Within HSE06 on r2SCAN geometries, a Zn atom (bonded to 4 O; 3.89 Å from the defect) at an O vacancy (charge 0; the missing O was bonded to 1 In and 3 Zn; nearest metals Zn at 1.6 Å, Zn at 1.8 Å, In at 1.9 Å, Zn at 2.5 Å and Ga at 3.3 Å) in InGaZnO4 (amorphous) (remark: such values missed their lab check; a learned potential made the glass; the sign means little, as η is near 1) is found to have a ⁶⁷Zn C_Q of -25.6 MHz.
A Zn atom (bonded to 3 O; 3.35 Å from the defect) at an O vacancy (charge +2; the missing O was bonded to 1 In, 1 Ga and 2 Zn; nearest metals Zn at 2.4 Å, Zn at 2.4 Å, Ga at 2.6 Å, Zn at 3.3 Å and Ga at 3.4 Å) in amorphous In-Ga-Zn oxide (In:Ga:Zn = 1:1:2) was studied in HSE06 on r2SCAN geometries (remark: such values missed their lab check; a learned potential made the glass; includes a lasting rearrangement of the glass), where its ⁶⁷Zn C_Q equals 48.7 MHz.
Within DFT (r2SCAN), a Zn atom (bonded to 4 O; 3.05 Å from the defect) at an O vacancy holding one H (charge -1; as H on metal; the missing O was bonded to 1 Ga and 3 Zn; nearest metals Ga at 1.7 Å, Zn at 2.0 Å, Zn at 2.7 Å, Zn at 3.1 Å and Zn at 3.2 Å) in amorphous In-Ga-Zn oxide (In:Ga:Zn = 1:3:6) (remark: such values missed their lab check; a learned potential made the glass; it may ionize in a larger cell; metals trap two of the electrons, and in HSE06 such forms are almost never as stable as charge +1) is found to have a ⁶⁷Zn C_Q of 24.6 MHz and a quadrupole asymmetry parameter η of 0.67.
A Zn atom (bonded to 4 O; 3.38 Å from the defect) at an O vacancy (charge 0; the missing O was bonded to 3 Ga; nearest metals Ga at 1.4 Å, Ga at 1.6 Å, Ga at 2.3 Å, Ga at 3.4 Å and Zn at 3.4 Å) in gallium zinc oxide (amorphous, 2 Ga per 1 Zn) was studied in DFT (r2SCAN) (remark: such values missed their lab check; a learned potential made the glass), where its ⁶⁷Zn C_Q equals -15.8 MHz and its quadrupole asymmetry parameter η equals 0.64.
Within LAK on r2SCAN geometries, a Zn atom (bonded to 4 O; 3.80 Å from the defect) at an O vacancy holding one H (charge +1; as H on metal; the missing O was bonded to 1 In and 3 Zn; nearest metals Zn at 1.9 Å, Zn at 1.9 Å, Zn at 1.9 Å, In at 2.4 Å and Zn at 3.4 Å) in amorphous In-Ga-Zn-O (In:Ga:Zn = 1:1:4) (remark: such values missed their lab check; a learned potential made the glass) is found to have a ⁶⁷Zn C_Q of -13.6 MHz.
A Zn atom (bonded to 3 O; to 4 O without the defect; 3.99 Å from the defect) at an O vacancy (charge +2; the missing O was bonded to 4 Zn; nearest metals Zn at 1.9 Å, Zn at 2.0 Å, Zn at 2.1 Å, Zn at 2.5 Å and Zn at 2.9 Å) in amorphous In-Zn oxide (In:Zn = 1:5) was studied in DFT (r2SCAN) (remark: such values missed their lab check; a learned potential made the glass), where its ⁶⁷Zn C_Q equals 49.0 MHz and its quadrupole asymmetry parameter η equals 0.47.
Within DFT (r2SCAN), a Zn atom (with a share of the trapped electrons; neighbours O at 1.87, 2.19 and 2.22 Å; nearest metal In at 2.46 Å; 2.41 Å from the defect) at an O vacancy holding one H (charge -1; as H on metal; the missing O was bonded to 1 In, 1 Ga and 2 Zn; nearest metals In at 1.9 Å, Ga at 1.9 Å, Zn at 2.4 Å, Zn at 2.4 Å and Zn at 3.4 Å) in amorphous In-Ga-Zn-O (In:Ga:Zn = 2:1:3) (remark: such values missed their lab check; a learned potential made the glass; it may ionize in a larger cell; metals trap two of the electrons, and in HSE06 such forms are almost never as stable as charge +1) is found to have a ⁶⁷Zn C_Q of -38.2 MHz and a quadrupole asymmetry parameter η of 0.10.
A Zn atom (bonded to 4 O at 1.93 to 2.09 Å) in amorphous In-Ga-Zn-O (In:Ga:Zn = 2:2:1) (defect-free quenched configuration #7) was studied in r2SCAN with semicore states (remark: such values missed their lab check; a learned potential made the glass), where its ⁶⁷Zn C_Q equals -19.3 MHz.